Computed values

zircon-type LaVO4, conduction electrons
functional: r²SCAN + SOC
Seebeck coefficient at 900 K and a carrier concentration of 1e+18 cm⁻³: -669 μV/K
Seebeck coefficient at 900 K and a carrier concentration of 1e+19 cm⁻³: -471 μV/K
Seebeck coefficient at 900 K and a carrier concentration of 1e+20 cm⁻³: -276 μV/K
Seebeck coefficient at 900 K and a carrier concentration of 1e+21 cm⁻³: -107 μV/K

Na2PtF6 [P321], conduction electrons
functional: r²SCAN + SOC
remark: The electrons are so heavy that they may hop rather than move in bands, which the calculation assumes
Seebeck coefficient at 900 K and a carrier concentration of 1e+18 cm⁻³: -885 μV/K
Seebeck coefficient at 900 K and a carrier concentration of 1e+19 cm⁻³: -686 μV/K
Seebeck coefficient at 900 K and a carrier concentration of 1e+20 cm⁻³: -488 μV/K
Seebeck coefficient at 900 K and a carrier concentration of 1e+21 cm⁻³: -287 μV/K

alpha-PbO2-type MgF2, holes
functional: r²SCAN + SOC
remark: The holes are so heavy that they may hop rather than move in bands, which the calculation assumes
Seebeck coefficient at 900 K and a carrier concentration of 1e+18 cm⁻³: 955 μV/K
Seebeck coefficient at 900 K and a carrier concentration of 1e+19 cm⁻³: 757 μV/K
Seebeck coefficient at 900 K and a carrier concentration of 1e+20 cm⁻³: 559 μV/K
Seebeck coefficient at 900 K and a carrier concentration of 1e+21 cm⁻³: 361 μV/K

stibnite Sb2S3, conduction electrons
functional: r²SCAN + SOC
Seebeck coefficient at 900 K and a carrier concentration of 1e+18 cm⁻³: -646 μV/K
Seebeck coefficient at 900 K and a carrier concentration of 1e+19 cm⁻³: -448 μV/K
Seebeck coefficient at 900 K and a carrier concentration of 1e+20 cm⁻³: -252 μV/K
Seebeck coefficient at 900 K and a carrier concentration of 1e+21 cm⁻³: -77 μV/K

Ba3Si6O12N2 [P-3], electrons
functional: r²SCAN + SOC
Seebeck coefficient at 900 K and a carrier concentration of 1e+18 cm⁻³: -553 μV/K
Seebeck coefficient at 900 K and a carrier concentration of 1e+19 cm⁻³: -356 μV/K
Seebeck coefficient at 900 K and a carrier concentration of 1e+20 cm⁻³: -171 μV/K

black As, holes
functional: HSE06 + SOC
Seebeck coefficient at 900 K and a carrier concentration of 1e+18 cm⁻³: -71 μV/K
Seebeck coefficient at 900 K and a carrier concentration of 1e+19 cm⁻³: 137 μV/K
Seebeck coefficient at 900 K and a carrier concentration of 1e+20 cm⁻³: 182 μV/K

matlockite-type CaHBr, holes
functional: r²SCAN + SOC
Seebeck coefficient at 900 K and a carrier concentration of 1e+18 cm⁻³: 769 μV/K
Seebeck coefficient at 900 K and a carrier concentration of 1e+19 cm⁻³: 571 μV/K
Seebeck coefficient at 900 K and a carrier concentration of 1e+20 cm⁻³: 378 μV/K
Seebeck coefficient at 900 K and a carrier concentration of 1e+21 cm⁻³: 212 μV/K

MgP2 [Cmce], conduction electrons
functional: r²SCAN + SOC
Seebeck coefficient at 900 K and a carrier concentration of 1e+18 cm⁻³: -488 μV/K
Seebeck coefficient at 900 K and a carrier concentration of 1e+19 cm⁻³: -305 μV/K
Seebeck coefficient at 900 K and a carrier concentration of 1e+20 cm⁻³: -177 μV/K